When 193Ir Mössbauer spectroscopy of IrNi5Co2 in Immm is calculated with DFT-r2SCAN, the iridium isomer shift referenced to metallic iridium is 0.67 mm/s.
When 193Ir Mössbauer spectroscopy of IrY6Si2 in P-62m is calculated with DFT-r2SCAN, the iridium isomer shift referenced to metallic iridium is 2.15 mm/s.
We ran DFT-r2SCAN on 193Ir Mössbauer spectroscopy of ZnIrMnTi in F-43m and found that its iridium isomer shift referenced to metallic iridium is 0.97 mm/s and its QS(Ir) is 0.00 mm/s.
We ran DFT-r2SCAN on 193Ir Mössbauer spectroscopy of GaIr2Zr2 in C2/c and found that its iridium isomer shift referenced to metallic iridium is 1.29 mm/s.
We ran DFT-r2SCAN on 193Ir Mössbauer spectroscopy of filled skutterudite Ir4BaAs12 and found that its iridium isomer shift referenced to metallic iridium is -0.35 mm/s.
We ran DFT-r2SCAN on 193Ir Mössbauer spectroscopy of IrMnBa2O6 in Fm-3m and found that its iridium isomer shift referenced to metallic iridium is 0.59 mm/s and its QS(Ir) is 0.00 mm/s.
We ran DFT-r2SCAN on the 193Ir Mössbauer spectrum of Er3Ir4Ge13 in Pm-3n and found that its iridium isomer shift referenced to metallic iridium is -0.05 mm/s.
We ran DFT-r2SCAN on the 193Ir Mössbauer spectrum of Mn2IrGa in P4/mmm and found that its iridium isomer shift referenced to metallic iridium is 0.27 mm/s.
When 193Ir Mössbauer spectroscopy of Ir3YB4 in P6_3/m is calculated with DFT-r2SCAN, the iridium isomer shift referenced to metallic iridium is 0.17 mm/s.
We ran r2SCAN+rVV10 on 193Ir Mössbauer spectroscopy of IrKCl6 in F-43m and found that its iridium isomer shift referenced to metallic iridium is -0.34 mm/s and its QS(Ir) is 0.00 mm/s.
We ran r2SCAN+rVV10 on 193Ir Mössbauer spectroscopy of IrAgCl6 in C2 and found that its iridium isomer shift referenced to metallic iridium is -1.00 mm/s.
We ran DFT-r2SCAN on 193Ir Mössbauer spectroscopy of Al3Ir4Mg in P4/mmm and found that its iridium isomer shift referenced to metallic iridium is -0.43 mm/s.
We ran DFT-r2SCAN on 193Ir Mössbauer spectroscopy of IrRu3Y2Ge4 in P-4m2 and found that its iridium isomer shift referenced to metallic iridium is -0.50 mm/s.
We ran DFT-r2SCAN on 193Ir Mössbauer spectroscopy of In3Ir2RhY3 in P-62m and found that its iridium isomer shift referenced to metallic iridium is 1.36 mm/s.
When the 193Ir Mössbauer spectrum of Ba3SrAm2Ir2O12 in P-4 is calculated with DFT-r2SCAN, the iridium isomer shift referenced to metallic iridium is -0.76 mm/s.
When the 193Ir Mössbauer spectrum of Ni2IrTe6 in C2/m is calculated with r2SCAN+rVV10, the iridium isomer shift referenced to metallic iridium is -0.51 mm/s.